Computed values

bare GaN(10-10), reaction H2S → SH* + H* (dissociative adsorption), 0.99 nm² cell by r²SCAN+rVV10 (remark: not checked against measurements) → energy of the product relative to the separated reactants -2.86 eV